DFT results

compound  space group  case  theory  result
rhombohedral ZnMgTeSe  R3m  p-type transport  HSE06 with spin–orbit coupling  largest ratio of power factor to scattering time at room temperature 5.5 ×10¹⁰ W/(m K² s); largest ratio of power factor to scattering time at 600 K 12 ×10¹⁰ W/(m K² s); largest ratio of power factor to scattering time at 900 K 18 ×10¹⁰ W/(m K² s)
rhombohedral PtMgLa$_{2}$O$_{6}$  R$\bar{3}$  electrons as charge carriers  r2SCAN with spin–orbit coupling  largest ratio of power factor to scattering time at room temperature 15 ×10¹⁰ W/(m K² s); largest ratio of power factor to scattering time at 600 K 29 ×10¹⁰ W/(m K² s); largest ratio of power factor to scattering time at 900 K 34 ×10¹⁰ W/(m K² s)
monoclinic Ag$_{3}$YP$_{2}$S$_{8}$  C2/c  electrons as charge carriers  r2SCAN with spin–orbit coupling  largest ratio of power factor to scattering time at room temperature 11 ×10¹⁰ W/(m K² s); largest ratio of power factor to scattering time at 600 K 21 ×10¹⁰ W/(m K² s); largest ratio of power factor to scattering time at 900 K 23 ×10¹⁰ W/(m K² s)
cubic BeHg$_{3}$Te$_{4}$  P$\bar{4}$3m  electrons as charge carriers  HSE06 with spin–orbit coupling  peak τ-scaled power factor σS²/τ at 600 K under the constraint abs(S) ≥ 100 μV K⁻¹ 2.6 ×10¹⁰ W/(m K² s); peak τ-scaled power factor σS²/τ at 900 K under the constraint abs(S) ≥ 100 μV K⁻¹ 6.8 ×10¹⁰ W/(m K² s)
orthorhombic CdCu$_{2}$SiTe$_{2}$Se$_{2}$  Fmm2  electrons as charge carriers  HSE06 with spin–orbit coupling  largest ratio of power factor to scattering time at room temperature 3.4 ×10¹⁰ W/(m K² s); largest ratio of power factor to scattering time at 600 K 9.8 ×10¹⁰ W/(m K² s); largest ratio of power factor to scattering time at 900 K 18 ×10¹⁰ W/(m K² s)
tetragonal Al$_{2}$BeSiN$_{4}$  I$\bar{4}$2m  p-type transport  HSE06 with spin–orbit coupling  largest ratio of power factor to scattering time at room temperature 49 ×10¹⁰ W/(m K² s); largest ratio of power factor to scattering time at 600 K 100 ×10¹⁰ W/(m K² s); largest ratio of power factor to scattering time at 900 K 130 ×10¹⁰ W/(m K² s)
orthorhombic CsOH  Pnma  electrons as charge carriers  r2SCAN with spin–orbit coupling  largest ratio of power factor to scattering time at room temperature 9.6 ×10¹⁰ W/(m K² s); largest ratio of power factor to scattering time at 600 K 24 ×10¹⁰ W/(m K² s); largest ratio of power factor to scattering time at 900 K 39 ×10¹⁰ W/(m K² s)
monoclinic Tl$_{3}$BSe$_{3}$  P2$_{1}$/m  electrons as charge carriers  HSE06 with spin–orbit coupling  largest ratio of power factor to scattering time at room temperature 9.6 ×10¹⁰ W/(m K² s); largest ratio of power factor to scattering time at 600 K 23 ×10¹⁰ W/(m K² s); largest ratio of power factor to scattering time at 900 K 38 ×10¹⁰ W/(m K² s)